Simulation summary

crystal	space group	system	theory	remark	result
Cu3TaSe2S2	Cmm2	-	LDA	doubtful: it includes the strain energy of another functional's geometry	energy of mixing ΔE_mix (reference states: Cu3TaS4 and Cu3TaSe4, both in space group P-43m) -4.367 meV/atom
Al2B2PN3	Pm	-	SCAN	doubtful: it includes the strain energy of another functional's geometry	energy of mixing ΔE_mix (reference states: AlBN2 and AlBP2, both in space group Pmc21) 425.2 meV/atom
PbSnSSe	R3m	Sb replacing Pb (Sb_Pb), on 1 of 7 sublattice sites	vdW-DF2	doubtful: it includes the strain energy of another functional's geometry	substitution energy 1.82 eV
Pb2STe	R-3m	-	PBE0@PBE	-	calculated maximum gap around the Fermi energy 1.628 eV; calculated ε(lowest unoccupied) − ε(highest occupied) 1.628 eV
Ge2Sb2Te5	Cm	(010) surface, 9.0 Å film	GGA-PBEsol	-	surface energy per unit area 0.25 J/m^2
Co4NiCu	Cm	-	rSCAN	-	electronic density of states near the Fermi level (within about 0.4 eV) 0.873 states/eV per atom; spin polarisation of the electronic states near the Fermi level -67.91 %; largest local spin magnetic moment μ_spin 1.868 μB
zincite (ZnO)	-	(10-10)-oriented surface, 8.4 Å slab	Tersoff (force field)	-	surface energy per unit area 0.59 J/m^2
BiSb(11-20)	R3m	11.1 Å slab	PBEsol+D3	-	electron affinity 4.43 eV